Simulation summary

r²SCAN run on InPd4Ba2Ge (space group P-3m1, no. 164) finished: elastic tensor component C11 = 113 GPa, elastic tensor component C12 = 55.1 GPa, elastic tensor component C13 = 32.2 GPa, elastic tensor component C33 = 79.8 GPa, elastic tensor component C44 = 12.2 GPa, elastic tensor component C14 = 1.4 GPa
r²SCAN run on AlNi12B5 (space group Immm, no. 71) finished: Drude plasma frequency = 2.49 eV, rms electron group velocity at E_F = 2.28 ×10⁵ m/s, electrical resistivity times electron MFP = 19.6 ×10⁻¹⁶ Ω m², lowest Drude plasma frequency = 2.27 eV, ω_p,max = 2.69 eV, product of bulk resistivity and mean free path (ρ_0λ) along the optimal axis = 17.9 ×10⁻¹⁶ Ω m²
r²SCAN run on Ca7Ge6 (space group Pnma) finished: bulk modulus (K) = 45.6 GPa
r²SCAN run on ScRhGaAl4 (space group P4/mmm) finished: unscreened intraband plasma energy = 4.86 eV, smallest principal Drude plasma energy ħω_p = 4.04 eV, lowest plasmon energy = 16.09 eV, solar absorptivity of the opaque material = 46 %, visible transmittance T_vis at a film thickness of 10 nm = 23 %, width of the energy range where the principal components of Re ε differ in sign = 0.00 eV
r²SCAN run on Cr4NbTi (space group F-43m, no. 216) finished: elastic tensor component C11 = 322 GPa, elastic tensor component C12 = 181 GPa, elastic tensor component C44 = 90.3 GPa
r²SCAN run on Sn2CuRhLa (space group P2_1/m, no. 11) finished: unscreened intraband plasma energy = 4.61 eV, smallest principal Drude plasma energy ħω_p = 3.55 eV, lowest plasmon energy = 13.24 eV, plasmonic quality factor −ε_1/ε_2 at 633 nm = 0.22, solar absorptivity of the opaque material = 42 %, visible transmittance T_vis at a film thickness of 10 nm = 37 %
r2SCAN+U shifted to the HSE06 gap run on TiFeO3 (space group Cc, no. 9) finished: RI at 589 nm (11° from the c axis) = 2.45, refractive index at 589 nm in a direction 21° from the a axis = 2.63, index of refraction for b-polarized light (589 nm) = 2.79; vs expt.: TiFeO3 (ilmenite, R-3): refractive index 2.7 (at 589 nm, in the basal plane)
r2SCAN+U+rVV10 run on IrFeBr6 (space group P-31c, no. 163) finished: ΔE_f = -0.53 eV atom⁻¹
r²SCAN run on Sr2ZnSn3 (space group P63/mmc) finished: L* value = 79, CIELAB a* = 1, color parameter b* = 0.00, C* value in CIELAB color space = 1
r²SCAN run on VTaCu6S8 (space group P-4m2, no. 115) finished: Pugh's ductility index (B/G) = 1.62, longitudinal elastic wave velocity (v_l) = 4.24 km/s, shear wave velocity = 2.47 km/s, average sound speed v_avg = 2.74 km/s, Debye temperature T_D = 300 K, κ_ph,min = 0.69 W/(m K)
HSE06 run on PrAs (space group Fm-3m) (remark: 4f levels left out) finished: calculated band gap = 0.00 eV
r²SCAN run on Al2IrBa (space group R-3m, no. 166) finished: ⟨V_Bader⟩(Ba) = 30.4 Å^3, ⟨V_Bader⟩(Ir) = 44.6 Å^3, ⟨V_Bader⟩(Al) = 11.5 Å^3